* cubic Y2O3 [Ia-3, cubic], Si-for-Y substitution (Si_{Y}), Y site surrounded by 6 O atoms averaging 2.28 Å away, m_tot(q = +1) = 0 μB, m_tot(q = 0) = 1 μB: DFT-HSE06 (remark: one charge is never the lowest (negative U); the carrier changes its orbital on the way; from an extrapolated curve; such barriers missed their lab check, and real ones can be far lower) classical electron trapping barrier from configuration-coordinate potential energy curves, defect charge +1 before capture 0.03 eV